When AlGa2Sb3 in P3m1 is calculated with DFT-PBE, the mean atomic volume is 30 Å^3/atom.

When LiTi3O4 in Cmmm (at 10 GPa) is calculated with DFT-PBE, the mean atomic volume is 9 Å^3/atom.

When Co5SbO12 in C2/m is calculated with PBE+D3(BJ), the mean atomic volume is 11 Å^3/atom.

We ran DFT-PBEsol on Ti2WAl5 in Pmm2 and found that its mean atomic volume is 15 Å^3/atom.